DFT results

| formula | space group | case | theory | cutoff frequency for 50% of the phonon heat transport [cm⁻¹] | cutoff frequency for 90% of the phonon heat transport [cm⁻¹] |
|---|---|---|---|---|---|
| InAlSb₂ | I-42d, no. 122 | 300 K | r2SCAN+rVV10 | 27 | 70 |